{"compound": "TiN", "space_group": "Fm-3m, No. 225", "system": "open step along [11-2] on the Ti-terminated (111) surface, unreconstructed, one layer high, from the vicinal (7 11 9) surface with terraces 13.4 Å wide, lowest-energy edge termination in PBEsol at midway chemical potentials, whose least coordinated atom is Ti with 3 neighbours, with 1 more N atom per period than the crystal and its terraces would have, for the N atom with 5 neighbours within 2.53 Å", "method": "DFT-PBEsol", "outward displacement from the bulk site (normal to the vicinal surface) [Å]": 0.05, "mean change in its bond lengths from the bulk [%]": -2.2}
{"compound": "Pt", "space_group": "Fm-3m", "system": "open step along [11-2] on the (111) surface, unreconstructed, one layer high, from the vicinal (132) surface with terraces 5.5 Å wide, for the Pt atom with 11 neighbours within 3.32 Å", "method": "DFT-PBEsol", "outward displacement from the bulk site (normal to the vicinal surface) [Å]": 0.08, "mean change in its bond lengths from the bulk [%]": 0.0, "centre of its occupied d states (relative to the Fermi level) [eV]": -3.19}